crystal; symmetry; system; method; remark; result
tetragonal AlAuO₂; #131; -; r²SCAN+rVV10; -; mean atomic volume 13.5 A^3/atom
triclinic Hg₃SrB₄O₁₀; #1; -; an optimally tuned hybrid with spin-orbit coupling; -; calculated E_gap 4.94 eV
tetragonal GaZn₂CuTe₄; #82; temperature: 300; r2SCAN; -; "highest principal lattice thermal conductivity (LTC) at 300 K from an r2SCAN phonon BTE calculation 12.51 W/m·K; isotopically pure average lattice thermal conductivity at 300 K (r2SCAN, BTE) 12.37 W/m·K; Γ_4ph/Γ_total of heat-carrying phonons at 300 K (r2SCAN, BTE) 15.7 %; phonon MFP at 50% of cumulative κ_L at 300 K from the Boltzmann transport equation with r2SCAN 179.8 nm; lattice thermal conductivity κ_a at 300 K from r2SCAN BTE calculations 12.51 W/m·K; b-axis lattice thermal conductivity at 300 K from the Boltzmann transport equation with r2SCAN 12.51 W/m·K"
cristobalite-type BAsO4; I-4; -; r2SCAN; -; "Debye average elastic wave velocity (v_m) 3.97 km s⁻¹; longitudinal sound velocity along the fastest direction 6.31 km s⁻¹; minimum sound velocity over all directions 2.88 km s⁻¹; polycrystalline acoustic impedance 20.9 MRayl; Cahill's glass limit of the phonon thermal conductivity at 300 K 1.21 W/m·K"
Mo2Si; P6222; -; r2SCAN; -; "modulus of rigidity 146 GPa; modulus of elasticity 369 GPa"
rhombohedral Ti₈Hg₆PbSrO₂₄; #148; -; DD-r²SCANH with spin-orbit coupling; -; calculated E_gap 3.55 eV
cubic In₂LiS₄(211); #227; -; r2SCAN; -; surface energy per unit area 0.09 J m-2
orthorhombic MgCs₂Te₂; #72; -; Meep, on r²SCAN+rVV10 with the gap of HSE06; -; "wire-grid extinction ratio (ER) at λ = 248 nm 38.9 dB; WGP transmission T (λ = 248 nm) 42 %"
trigonal AlBe₃CuO₅; #156; -; r²SCAN+U; -; "modulus of rigidity 120 GPa; modulus of elasticity 303 GPa"
monoclinic Sc₃La₂S₆; #12; -; r²SCAN+rVV10; -; net spin moment 0.00 Bohr magnetons per atom
triclinic (C₂H₆)(CH₄)(HCl)₂(PBrF₂); #1; (110) slab; r²SCAN+rVV10; perhaps lowered by a distortion; surface energy per unit area 0.07 J m-2
monoclinic Cu₇S₃Cl₄; #8; -; r2SCAN; -; "minimum plasma energy over polarizations 1.04 eV; ratio of the two largest principal plasma energies (smaller/larger) 0.59; flat-surface solar absorptance 65 %; luminous transmittance in daylight (200 nm film) 12 %; −ε_1/ε_2 at 555 nm 0.00; reflectance at 555 nm 6 %"